Simulation summary

- D022 VAl<sub>3</sub> (I4/mmm, no. 139), rhodium dopant on a vanadium site (Rh<sub>V</sub>), 1 of 9 replaced: r2SCAN substitution energy -0.45 eV
- CeBr<sub>3</sub> (P6<sub>3</sub>/m, no. 176): OFR2 maximum local spin moment 0.947 Bohr magnetons
- KPbBr<sub>3</sub> (Cmcm, no. 63): r2SCAN+D3(BJ) m<sub>h</sub>* (harmonic average over directions) 0.724 m₀
- MgYPt2Si2 (P-3m1), (11-20) surface, 4.2 Å film: PBEsol specific surface energy 1.50 J m-2
- wurtzite-stannite Cu<sub>2</sub>HgGeS<sub>4</sub>, bismuth dopant on a germanium site (Bi<sub>Ge</sub>), 1 of 4 replaced: r2SCAN substitution energy 1.47 eV
- kesterite Ag<sub>2</sub>ZnSnS<sub>4</sub>, lead dopant on a tin site (Pb<sub>Sn</sub>), 1 of 4 replaced: PET-MAD-S 1.6 (machine-learned potential) substitution energy 1.06 eV
- Sn<sub>2</sub>Cr<sub>3</sub>Se<sub>8</sub> (C2/m, no. 12): PBEsol+DMFT largest paramagnetic-state d-shell local moment at long times 3.607 Bohr magnetons, max. d-shell μ<sub>inst</sub> 3.786 Bohr magnetons
- BeHgS<sub>2</sub> (I-42d, no. 122): HSE06 calculated bandgap energy 2.57 eV
- Rb<sub>2</sub>PbSnF<sub>6</sub> (R3, no. 146), chlorine dopant on a fluorine site (Cl<sub>F</sub>) (next to 1 Sn), 1 of 24 replaced: LDA calculated largest E<sub>g</sub> near the Fermi energy 3.291 eV, calculated energy separation between the highest filled and lowest empty states 3.291 eV
- Ni3Sn-type Ni<sub>3</sub>In (10-10), 4.6 Å slab: r2SCAN total magnetic moment per atom 0.37 μ_B/atom
- Ta<sub>2</sub>W, film with its surfaces parallel to the (110) planes, approximately 9 Å thick, {611} in cubic notation, with niobium replacing the outermost tungsten: WC E<sub>vac</sub> − E<sub>F</sub> 3.58 eV
- TaIr (I4<sub>1</sub>/amd, no. 141): PET-OMat-S (machine-learned potential) lowest zone-centre optic mode frequency (negative when imaginary) 96.18 cm⁻¹
- ThAsS (100) (P4/nmm, no. 129), 6.0 Å slab: PBEsol density of states N(E) averaged over approximately E<sub>F</sub> ± 0.2 eV 0.388 states/eV per atom
- Al<sub>7</sub>P<sub>2</sub>As<sub>5</sub> (Imm2, no. 44), neutral missing arsenic atom (V<sub>As</sub>) (site 3 of 3), supercell of 28 atoms: optB88-vdW calculated largest E<sub>g</sub> near the Fermi energy 0.586 eV, calculated energy separation between the highest filled and lowest empty states 0.016 eV
- In<sub>3</sub>P<sub>2</sub>As (Pmm2, no. 25): GFN1-xTB (tight binding) elastic-constant Debye temperature T<sub>D</sub> 228.1 K
- ordered In<sub>0.875</sub>Ga<sub>0.125</sub>Se (R3m, no. 160), 2D form, 1L nanosheet: r2SCAN+D3(BJ) (remark: doubtful) electron affinity 4.22 eV
- Li<sub>2</sub>ScMnSe<sub>4</sub> (P2/m, no. 10), neutral missing scandium atom (V<sub>Sc</sub>), supercell of 32 atoms: r2SCAN+rVV10 density of states N(E) averaged over approximately E<sub>F</sub> ± 0.4 eV 0.376 states/eV per atom, spin polarization near the Fermi level 56.81 %, cell spin magnetic moment 13.13 Bohr magnetons, maximum local spin moment 3.812 Bohr magnetons
- Sr2Ag3ZnAl4 (P-4m2): HSE06 bulk modulus B<sub>0</sub> 58 GPa
- VMo3Ga2C2 (P3m1), neutral C vacancy (next to 6 Mo), 32-atom cell, from the pure elements: r2SCAN energy of formation -0.04 eV
- Ti<sub>8</sub>Ta (100) (I4/mmm, no. 139), 8.7 Å slab: PET-OMat-S (machine-learned potential) specific surface energy 1.73 J m-2
- ordered In<sub>0.2</sub>Al<sub>0.8</sub>As<sub>0.6</sub>Sb<sub>0.4</sub> (Imm2, no. 44): r2SCAN volume 26.5 Å³/atom
- ErTl (Pm-3m, no. 221): PBEsol density of states N(E) averaged over approximately E<sub>F</sub> ± 0.4 eV 2.842 states/eV per atom, spin polarization near the Fermi level -80.63 %, maximum local spin moment 2.419 Bohr magnetons
- TaMo<sub>3</sub> (C2/m, no. 12): r2SCAN minimum interatomic distance 2.719 Å
- Be<sub>3</sub>Nb (R-3m, no. 166), hafnium dopant on a niobium site (Hf<sub>Nb</sub>) (16-fold site), 1 of 12 replaced: SevenNet-0 (machine-learned potential) substitution energy 0.30 eV